{"formula": "clean Mo(110) surface", "case": "surface Mo atom (bonded to 10 Mo, and to 2 C and Mo of the adsorbate; 0.1 Å above the adsorbate-free surface's top heavy atom) beside the adsorbed product of the step Mo(CO)6 → Mo(CO)5* + CO*, at a coverage of 0.89/nm²", "xc": "r2SCAN ΔSCF on r2SCAN+rVV10 geometries", "remark": "its lab check passed, but had no case like this; the product may have lower forms", "Mo 3d5/2 BE (vs. E_F, one-point calibration to experiment) [eV]": 227.87, "XPS chemical shift of Mo 3d5/2 from the substrate component [eV]": -0.03, "initial-state contribution to the Mo 3d5/2 core-level shift relative to the substrate peak [eV]": -0.02, "final-state contribution to the Mo 3d5/2 core-level shift relative to the substrate peak [eV]": -0.01}